Computed values

* gaseous In(CF3)3, name: tris(trifluoromethyl)indium: ωB97M-V without VV10//ωB97X-D3(BJ) dipole moment 0.09 D
* rutile TiO2 with 2 Al for Ti and 1 O vacancy in 16 formula units, lowest arrangement found, (110) film at +2% biaxial strain, space group Cm, the ideal rutile cell's axes a ≤ b: r2SCAN+rVV10 (remark: this method missed its lab check; the rutile cell can't hold a distortion that may lower it; for one orientation of the dopants; the cell is polar, so this may be a frozen ferroelectric's response; r2SCAN+rVV10 missed a lab check of how strain shifts anatase's soft mode; undoped rutile TiO2 comes out much too soft) soft-mode wavenumber along a 48 1/cm, soft-mode frequency ω_s in the b direction 48 1/cm, soft TO mode frequency for E ∥ c 66 1/cm, soft-mode fraction of the ionic dielectric constant along a 0.67, soft-mode fraction of the ionic dielectric tensor component ε_ion,bb 0.67, fraction of the c-axis ionic permittivity due to the soft mode 0.56
* gas-phase reaction Si(NiPr2)(OMe)3 → Si(NHiPr)(OMe)3 + propene: transition-state theory on ωB97M(2)//PBE0-D3(BJ) (remark: not checked against measurements) log10 of the HPL rate constant k∞ in s⁻¹ at 200 °C -19.6, log10 of the HPL rate constant k∞ in s⁻¹ at 300 °C -13.8, log10 of the HPL rate constant k∞ in s⁻¹ at 400 °C -9.8
* bare (111)-oriented iridium surface, surface Ir atom (bonded to 9 Ir, and to Cl and Si of the adsorbate; 0.1 Å above the adsorbate-free surface's top heavy atom) beside reacted SiHCl3 (split into Cl2Si (on Ir), H (on Ir) and Cl (on Ir)), areal coverage of 0.98 per square nanometer: PBEsol ΔSCF on r2SCAN+rVV10 geometries (remark: its lab check passed, but had no case like this; other products may be lower) Ir 4f7/2 BE (vs. E_F, one-point calibration to experiment) 60.48 eV, ΔBE(Ir 4f7/2) vs. the substrate peak -0.33 eV